Calculated properties

compound	symmetry	theory	result
BaPdSe2	Cmcm	r²SCAN+rVV10	rms atomic displacement of barium per Cartesian direction at 0 K 0.044 Å; rms atomic displacement of palladium per Cartesian direction at 0 K 0.041 Å; rms atomic displacement of selenium per Cartesian direction at 0 K 0.045 Å
Rb2Mn3Se4	Ibam	r²SCAN+rVV10	rms atomic displacement of rubidium per Cartesian direction at 0 K 0.055 Å; rms atomic displacement of manganese per Cartesian direction at 0 K 0.049 Å; rms atomic displacement of selenium per Cartesian direction at 0 K 0.047 Å
Bi2P4O13	C2/c	r²SCAN	rms atomic displacement of bismuth per Cartesian direction at 0 K 0.032 Å; rms atomic displacement of phosphorus per Cartesian direction at 0 K 0.041 Å; rms atomic displacement of oxygen per Cartesian direction at 0 K 0.062 Å
spinel Y₂CdSe₄	-	r²SCAN+rVV10	rms atomic displacement of yttrium per Cartesian direction at 0 K 0.043 Å; rms atomic displacement of cadmium per Cartesian direction at 0 K 0.044 Å; rms atomic displacement of selenium per Cartesian direction at 0 K 0.044 Å
YbCuAl₂	R3̄m	r²SCAN	rms atomic displacement of ytterbium per Cartesian direction at 0 K 0.035 Å; rms atomic displacement of copper per Cartesian direction at 0 K 0.049 Å; rms atomic displacement of aluminum per Cartesian direction at 0 K 0.052 Å
AlGeO3	P-31m	r²SCAN	rms atomic displacement of aluminum per Cartesian direction at 0 K 0.042 Å; rms atomic displacement of germanium per Cartesian direction at 0 K 0.033 Å; rms atomic displacement of oxygen per Cartesian direction at 0 K 0.050 Å
K2ThSeS2	C2/m	r²SCAN+rVV10	rms atomic displacement of potassium per Cartesian direction at 0 K 0.065 Å; rms atomic displacement of thorium per Cartesian direction at 0 K 0.032 Å; rms atomic displacement of selenium per Cartesian direction at 0 K 0.045 Å; rms atomic displacement of sulfur per Cartesian direction at 0 K 0.055 Å
AgZnNiF₆	C2/c	r²SCAN+U	rms atomic displacement of silver per Cartesian direction at 0 K 0.038 Å; rms atomic displacement of zinc per Cartesian direction at 0 K 0.044 Å; rms atomic displacement of nickel per Cartesian direction at 0 K 0.042 Å; rms atomic displacement of fluorine per Cartesian direction at 0 K 0.064 Å
MgMnF6	R-3	r²SCAN+U	rms atomic displacement of magnesium per Cartesian direction at 0 K 0.051 Å; rms atomic displacement of manganese per Cartesian direction at 0 K 0.037 Å; rms atomic displacement of fluorine per Cartesian direction at 0 K 0.062 Å
Mg₂HgTe₃	Cc	r²SCAN+rVV10	rms atomic displacement of magnesium per Cartesian direction at 0 K 0.064 Å; rms atomic displacement of mercury per Cartesian direction at 0 K 0.048 Å; rms atomic displacement of tellurium per Cartesian direction at 0 K 0.044 Å
Rb₂MnO₄	Pnma	r²SCAN+U	rms atomic displacement of rubidium per Cartesian direction at 0 K 0.053 Å; rms atomic displacement of manganese per Cartesian direction at 0 K 0.045 Å; rms atomic displacement of oxygen per Cartesian direction at 0 K 0.076 Å
LiH₃As₂O₇	C2/m	r²SCAN	rms atomic displacement of lithium per Cartesian direction at 0 K 0.087 Å; rms atomic displacement of hydrogen per Cartesian direction at 0 K 0.133 Å; rms atomic displacement of arsenic per Cartesian direction at 0 K 0.037 Å; rms atomic displacement of oxygen per Cartesian direction at 0 K 0.061 Å
Sc₅Sb₃S	P6₃/mcm	r²SCAN	rms atomic displacement of scandium per Cartesian direction at 0 K 0.048 Å; rms atomic displacement of antimony per Cartesian direction at 0 K 0.036 Å; rms atomic displacement of sulfur per Cartesian direction at 0 K 0.048 Å
SrCaMo2O8	I-4m2	r²SCAN	rms atomic displacement of strontium per Cartesian direction at 0 K 0.040 Å; rms atomic displacement of calcium per Cartesian direction at 0 K 0.052 Å; rms atomic displacement of molybdenum per Cartesian direction at 0 K 0.037 Å; rms atomic displacement of oxygen per Cartesian direction at 0 K 0.069 Å
BaSrMnSe3	Pnma	r²SCAN+rVV10	rms atomic displacement of barium per Cartesian direction at 0 K 0.039 Å; rms atomic displacement of strontium per Cartesian direction at 0 K 0.047 Å; rms atomic displacement of manganese per Cartesian direction at 0 K 0.048 Å; rms atomic displacement of selenium per Cartesian direction at 0 K 0.045 Å
CaZnGeO₄	Cmcm	r²SCAN	rms atomic displacement of calcium per Cartesian direction at 0 K 0.046 Å; rms atomic displacement of zinc per Cartesian direction at 0 K 0.045 Å; rms atomic displacement of germanium per Cartesian direction at 0 K 0.036 Å; rms atomic displacement of oxygen per Cartesian direction at 0 K 0.057 Å
CaFeO₂Cl	C2/m	r²SCAN+U	rms atomic displacement of calcium per Cartesian direction at 0 K 0.050 Å; rms atomic displacement of iron per Cartesian direction at 0 K 0.040 Å; rms atomic displacement of oxygen per Cartesian direction at 0 K 0.056 Å; rms atomic displacement of chlorine per Cartesian direction at 0 K 0.060 Å
LiClO₄·3H₂O	P6₃mc	r²SCAN+rVV10	rms atomic displacement of lithium per Cartesian direction at 0 K 0.089 Å; rms atomic displacement of hydrogen per Cartesian direction at 0 K 0.158 Å; rms atomic displacement of chlorine per Cartesian direction at 0 K 0.050 Å; rms atomic displacement of oxygen per Cartesian direction at 0 K 0.074 Å
Ca₅N₂Se₂	C2/m	r²SCAN	rms atomic displacement of calcium per Cartesian direction at 0 K 0.053 Å; rms atomic displacement of nitrogen per Cartesian direction at 0 K 0.064 Å; rms atomic displacement of selenium per Cartesian direction at 0 K 0.044 Å
wurtzite-stannite Cu₂CdSiS₄	-	r²SCAN	rms atomic displacement of copper per Cartesian direction at 0 K 0.053 Å; rms atomic displacement of cadmium per Cartesian direction at 0 K 0.045 Å; rms atomic displacement of silicon per Cartesian direction at 0 K 0.047 Å; rms atomic displacement of sulfur per Cartesian direction at 0 K 0.050 Å
FeP₂O₇	P2₁/m	r²SCAN+U	rms atomic displacement of iron per Cartesian direction at 0 K 0.044 Å; rms atomic displacement of phosphorus per Cartesian direction at 0 K 0.044 Å; rms atomic displacement of oxygen per Cartesian direction at 0 K 0.066 Å
Ca3GaAs3	Pnma	r²SCAN	rms atomic displacement of calcium per Cartesian direction at 0 K 0.054 Å; rms atomic displacement of gallium per Cartesian direction at 0 K 0.044 Å; rms atomic displacement of arsenic per Cartesian direction at 0 K 0.043 Å
Sr2ZnAs2	Ibam	r²SCAN+rVV10	rms atomic displacement of strontium per Cartesian direction at 0 K 0.045 Å; rms atomic displacement of zinc per Cartesian direction at 0 K 0.047 Å; rms atomic displacement of arsenic per Cartesian direction at 0 K 0.044 Å
Cu₂HgSnTeSe₃	Cm	r²SCAN+rVV10	rms atomic displacement of copper per Cartesian direction at 0 K 0.055 Å; rms atomic displacement of mercury per Cartesian direction at 0 K 0.045 Å; rms atomic displacement of tin per Cartesian direction at 0 K 0.040 Å; rms atomic displacement of tellurium per Cartesian direction at 0 K 0.040 Å; rms atomic displacement of selenium per Cartesian direction at 0 K 0.045 Å
Na₂LiY₃Se₆	C2/m	r²SCAN+rVV10	rms atomic displacement of sodium per Cartesian direction at 0 K 0.070 Å; rms atomic displacement of lithium per Cartesian direction at 0 K 0.132 Å; rms atomic displacement of yttrium per Cartesian direction at 0 K 0.041 Å; rms atomic displacement of selenium per Cartesian direction at 0 K 0.043 Å
ZnFeCrO4	Imma	r²SCAN+U	rms atomic displacement of zinc per Cartesian direction at 0 K 0.040 Å; rms atomic displacement of iron per Cartesian direction at 0 K 0.039 Å; rms atomic displacement of chromium per Cartesian direction at 0 K 0.036 Å; rms atomic displacement of oxygen per Cartesian direction at 0 K 0.051 Å
matlockite-type BaClF	P4/nmm	r²SCAN	rms atomic displacement of barium per Cartesian direction at 0 K 0.038 Å; rms atomic displacement of chlorine per Cartesian direction at 0 K 0.061 Å; rms atomic displacement of fluorine per Cartesian direction at 0 K 0.066 Å
Ti₅Ge₃	P6₃/mcm	r²SCAN	rms atomic displacement of titanium per Cartesian direction at 0 K 0.042 Å; rms atomic displacement of germanium per Cartesian direction at 0 K 0.037 Å
KGaH4	Pnma	r²SCAN	rms atomic displacement of potassium per Cartesian direction at 0 K 0.073 Å; rms atomic displacement of gallium per Cartesian direction at 0 K 0.059 Å; rms atomic displacement of hydrogen per Cartesian direction at 0 K 0.170 Å
trirutile Cr₂TeO₆	-	r²SCAN+U	rms atomic displacement of chromium per Cartesian direction at 0 K 0.035 Å; rms atomic displacement of tellurium per Cartesian direction at 0 K 0.026 Å; rms atomic displacement of oxygen per Cartesian direction at 0 K 0.051 Å
Ca₂HfWO₆	P2₁/c	r²SCAN+U	rms atomic displacement of calcium per Cartesian direction at 0 K 0.049 Å; rms atomic displacement of hafnium per Cartesian direction at 0 K 0.027 Å; rms atomic displacement of tungsten per Cartesian direction at 0 K 0.026 Å; rms atomic displacement of oxygen per Cartesian direction at 0 K 0.057 Å
ZrW₂	Fd3̄m	r²SCAN	rms atomic displacement of zirconium per Cartesian direction at 0 K 0.034 Å; rms atomic displacement of tungsten per Cartesian direction at 0 K 0.026 Å